At the DD-PBE0 on HSE06 geometries level, an oxygen self-interstitial in cassiterite (SnO2) (charge +1, spin 1/2, about C1 symmetry, nucleus: Sn with 6 O at 2.04 to 2.09 Å, 3.41 Å from the atom with the most spin) shows a spin-up minus spin-down electron count in the atom's Voronoi cell of 0.000 electrons.

At the DD-PBE0 on HSE06 geometries level, indium on a lattice site next to indium on a lattice site in Si (charge -1, spin 1/2, about D3d symmetry, nucleus: Si with 4 Si at 2.34 to 2.36 Å, 5.83 Å from the atom with the most spin, mean of 6 alike) shows a spin-up minus spin-down electron count in the atom's Voronoi cell of 0.015 electrons.

At the r²SCAN on HSE06 geometries level, arsenic on the gallium site in GaAs (charge +1, spin 1/2, about Td symmetry, nucleus: Ga with 4 As at 2.45 to 2.46 Å, 4.63 Å from the atom with the most spin, mean of 12 alike) shows a spin-up minus spin-down electron count in the atom's Voronoi cell of 0.000 electrons.

According to DD-PBE0 on HSE06 geometries, an iron atom occupying a gallium lattice site next to a vacancy on the gallium sublattice in GaN (charge -3, spin 5/2, about C1 symmetry, nucleus: Fe with 4 N at 1.83 to 2.03 Å, part of the defect and with the most spin) has a spin-up minus spin-down electron count in the atom's Voronoi cell of 3.999 electrons.